Fe5SbAs3 (space group Imm2, orthorhombic) by PBEsol+DMFT => largest local d moment surviving at long times in the paramagnet 1.962 μB, largest instantaneous d-electron local moment 2.417 μB
MnNiSe2 (space group P-3m1), (10-10) surface, 6.3 Å film by PBEsol+DMFT => largest local d moment surviving at long times in the paramagnet 4.218 μB, largest instantaneous d-electron local moment 4.293 μB
WIrCo2, (010) film, about 9 Å thick ({10-10} on the underlying hexagonal axes), with Rh for the outermost Ir by PBEsol+DMFT => largest local d moment surviving at long times in the paramagnet 0.322 μB, largest instantaneous d-electron local moment 1.503 μB, m*/m_band 1.406
FeCoNi2 (space group P-3m1), (10-10) surface, 8.5 Å film by PBEsol+DMFT => largest local d moment surviving at long times in the paramagnet 2.459 μB, largest instantaneous d-electron local moment 2.719 μB
CrV2B6(10-10) (space group P6/mmm, hexagonal), 17.8 Å film by PBEsol+DMFT => largest local d moment surviving at long times in the paramagnet 0.766 μB, largest instantaneous d-electron local moment 2.025 μB, m*/m_band 1.488
AlCo (space group P2_13, cubic) by PBEsol+DMFT => largest local d moment surviving at long times in the paramagnet 0.219 μB, largest instantaneous d-electron local moment 1.351 μB
RuMgBa2O6 (space group Fm-3m, cubic), Mn_Ru center, 1 in 4 by PBEsol+DMFT (remark: not the ground state) => largest local d moment surviving at long times in the paramagnet 2.854 μB, largest instantaneous d-electron local moment 3.116 μB
NiPd2CoFeMn3 (space group C2/m, monoclinic) by PBEsol+DMFT => largest local d moment surviving at long times in the paramagnet 3.766 μB, largest instantaneous d-electron local moment 3.877 μB